Computed values

crystal; case; functional; remark; result
the reaction Mo(CH2CHCH2)Cp(CO)2* → MoCp(CO)2* + CH2CHCH2* on Mo(110) precovered with 4.6 H per nm²; 1.75 nm² cell; RPBE//rev-vdW-DF2; "a bond is so stretched that an adsorbate may be little more than its pieces; an adsorbed state may be short-lived; only an estimate, as no saddle converged"; activation barrier from the adsorbed reactant 0.10 eV
reaction H2* → 2 H* on Ru(0001) precovered with 1.3 chd per nm²; 1.59 nm² cell, chd: 1,3-cyclohexadiene; optB88-vdW//rev-vdW-DF2; "the same calculation in rev-vdW-DF2 missed its lab check on clean surfaces' barriers; the search may have missed a lower arrangement of the layer"; "activation barrier from the adsorbed reactant 0.01 eV; reverse activation barrier from the separately adsorbed products 0.67 eV; energy of the transition state relative to the gas-phase reactant -0.37 eV"
the reaction CH3C(C)NH2* → CH3C(C)NH* + H* on Rh(111); -; r2SCAN+rVV10//rev-vdW-DF2; "the same calculation in rev-vdW-DF2 missed its lab check; the slab's lower magnetic state isn't used"; activation barrier from the adsorbed reactant 1.11 eV
bond scission in adsorbed NCCN to give 2 CN* on Ir(111); -; optB88-vdW//rev-vdW-DF2; the same calculation in rev-vdW-DF2 missed its lab check; activation barrier from the adsorbed reactant 0.85 eV